Computed values

## CaBaGeS4 in P21/m, no. 11, Br dopant on a S site (site 1 of 3), sublattice concentration 1/16
DFT-HSE06 results
substitutional energy: 0.75 eV

## InAu2Y in P63/mmc, no. 194, (11-20) surface, 9.4 Å thick film
DFT-HSE06 results
density of states within about 0.2 eV of the Fermi energy: 0.507 states/eV per atom

## AuPdPt2Ba6 in R3, no. 146
DFT-HSE06 results
density of states within about 0.4 eV of the Fermi energy: 0.523 states/eV per atom

## Al3NiCoIr in Amm2, no. 38, (010) surface, 4.1 Å thick film
DFT-HSE06 results
workfunction: 4.88 eV